Computed values

Crystal, Space group, Case, Functional, Remark, Result
In2O3 (Ia-3) with Pb on 6.25% of the In sites (1.9×10²¹ cm⁻³), -, "periodic array of neutral dopants, site beside 6 O, at the undoped r2SCAN lattice, site symmetry 2, no spin-orbit coupling", HSE06 on r²SCAN geometries, "not checked against measurements; another form is close in energy, and other methods may prefer it; unreliable, as the coarse k-mesh may polarize the carriers falsely; its carriers are neither clearly free nor bound", magnetic moment per dopant atom 1 μ_B; local spin moment m_Pb 0.31 μ_B; magnetic moment on the ligands of Pb 0.49 μ_B
CH2CH2OH adsorbed on Rh(111) precovered with 1.9 acac per nm², -, "1.57 nm² cell, acac: acetylacetonate", optB88-vdW//rev-vdW-DF2, the same calculation in rev-vdW-DF2 missed its lab check on clean surfaces, "formation energy taking CH4(g), H2O(g) and H2(g) as reference states 1.07 eV"
bare amorphous InGaZnO4, -, "etch step (*Br)(*OH)GaBr2 → the surface without it + GaBr3(g) (GaBr3 leaving; once the site has reacted with 3 HBr), at the Ga that starts bonded to O at 1.93, Br at 2.28, Br at 2.28 and Br at 2.39 Å, whose 1.93 Å bond breaks, 1.16 nm² cell", HSE06-D3(BJ)//r²SCAN+rVV10, not checked against measurements; it's only for a move to another site; one patch of a glass that a learned potential made; the saddle may be that of another motion, "activation energy barrier 1.62 eV; E_a,rev (from adsorbed products) 1.61 eV; largest forward energy span between any two states of the reaction profile, including desorption 2.44 eV"
amorphous-SiO2/β-Ga2O3(-201) stack, -, O atom (bonded to 2 Si at 1.62 Å with an angle of 165°; 5.5 Å from the defect's centre; 4.3 Å into the amorphous SiO2 from the interface) at an O vacancy (charge 0; 1.3 Å into the amorphous SiO2 from the interface) in a stack, hybrid DFT (HSE06), one small model of the interface, IAO partial charge on O in the ground state -0.92 e
α-quartz GeO2, P3121, "interstitial Pd, in the lowest form on its migration path", DFT (PBEsol), a rival form or path lies close; not checked against measurements, defect relaxation volume for q = 0 17.9 Å3
"aqueous conversion of [Ge(H2PO4)2(OH)3]⁻ (trigonal bipyramidal, singlet, ligand bound by 2 phosphoryl O, protonated at phosphoryl O ×4) to [Ge(HPO4)(H2PO4)(OH)2(H2O)]⁻ (trigonal bipyramidal, singlet, ligand bound by 2 phosphoryl O, protonated at phosphoryl O ×3)", -, "balanced by liquid water; ligand, in any protonation state: phosphate", ωB97M-V/SMD//B3LYP-D4 with no outer waters, not checked against measurements, ΔG° at 25 °C 2.7 kJ/mol
P diffusing through the bulk of bcc Mo, -, -, RPBE, the same calculation in r2SCAN missed its lab check, "relative energy of substitutional P, referenced to the most stable P state there 0.00 eV; E(P_Mo + V_Mo pair) − E(most stable P state there) 2.44 eV; energy of interstitial or interstitialcy P above the most favourable P configuration there 3.55 eV"
a-Y2O3, -, "one H2 molecule, most favorable site in one cell, center to nearest glass atom 2.44 Å before insertion, shortest contact after insertion 2.27 Å for H–O", rev-vdW-DF2 on r²SCAN+rVV10 geometries, "not checked against measurements; a learned potential made the glass; for the intact gas, which may also react with the glass", incorporation energy relative to the isolated gas species (negative if bound) 0.05 eV
"metal-insulator-metal stack (amorphous SiO2, Mo(110) electrodes, O excess of 1.8 atoms/nm²)", -, "Mo atom (bonded to 1 C at 2.20 Å, 1 Si at 2.58 Å and 8 Mo at 2.58 to 3.19 Å; bonded to the added C; in the electrode's outer plane) at C on O's site (1.4 Å outside the electrode's outer plane) in a stack", PBEsol ΔSCF on r²SCAN geometries, "atoms' shifts narrowly missed their lab check; one small model of the interface; the stack has a lower, rebuilt form", "Mo 3d5/2 BE (vs. E_F, calibrated to one measured line) 227.83 eV; Mo 3d core-level shift (CLS) referenced to the mean binding energy within the electrode in the absence of the defect -0.30 eV; initial-state component of the Mo 3d binding-energy shift, referenced to the average peak position inside the electrode in the defect-free structure -0.28 eV; Mo 3d final-state shift vs. the mean peak position in the electrode interior in the absence of the defect -0.02 eV"
Al(111) with no preadsorbed species, -, "band of the C-C stretch of CH2 bonded to C and Ru (mixed with the C-C stretch of CH3 bonded to C; one mode per cell) at the reacting site after the step Ru(dmbd)(CO)3 → Ru(dmbd)(CO)2* + CO* (dmbd = 2,3-dimethylbutadiene), cell area 1.1 nm²", r²SCAN+rVV10, the product may have lower forms, "average length of the stretching bonds 1.430 Å; interatomic force constant along the bond axis, from the Cartesian Hessian 28.0 eV/Å²; fraction of the band's vibrational character from the assigned motion 49 %"
TiAlN2, "I4_1/amd, no. 141", "vacancy-assisted In migration, atomically ordered alloy, impurity substituting for nitrogen and paired with a vacant nitrogen site", PBEsol on r²SCAN geometries, the same calculation in r2SCAN missed its lab check; an upper bound; diffusion in real samples may be far faster, "diffusion activation energy at the equilibrium vacancy concentration, N2 reference 5.85 eV"
bulk BaF2, Fm-3m, etch reaction BaF2(s) + 2 H2(g) → BaH2(g) + 2 HF(g), ωB97M-V//r²SCAN+rVV10, only r2SCAN+rVV10 has a lab check's verdict, overall reaction energy per atom removed 8.80 eV